Calculated properties

GW (G₀W₀@PBE) predicts that NaCl-type rubidium bromide (+2% biaxial strain in the (001) plane) has a theoretical smallest valence-to-conduction band gap at the same k-point of 6.671 eV. As measured, unstrained RbBr (rocksalt, Fm-3m) has a band gap of 7.4 eV.

LDA predicts that NaCl (sodium chloride) in P6₃/mmc, hexagonal has a theoretical smallest valence-to-conduction band gap at the same k-point of 4.600 eV. In experiments on NaCl (NaCl structure, Fm-3m), the band gap is 8.5 eV (approximate value).